Computed values

L12-ordered CuAu3, -4.5% uniaxial strain along [111], other dimensions held by WC (remark: doubtful) -> D(E) averaged from about 0.2 eV below to about 0.2 eV above E_F 0.278 states/eV per atom, average band velocity magnitude at E_F 8.947 10⁵ m/s
CaSn2 in P-3m1, +3% uniaxial strain along [11-20] by r²SCAN (remark: without LO-TO splitting) -> top zone-centre optical mode 164 cm^-1
kesterite SnZnCu2Se4 in I-4 by vdW-DF2 -> min. optical phonon freq. at Γ (imag. as negative) 53.78 cm^-1
In3NbHf2Ti6 in Cmmm by r²SCAN -> theoretical density 7.843 g/cm3, mean nearest-neighbour (NN) spacing 2.847 angstrom, cell parameter a 4.790 angstrom, lattice parameter b 14.46 angstrom, c lattice constant 6.610 angstrom, average distance between Nb and its 8 nearest neighbours 2.819 angstrom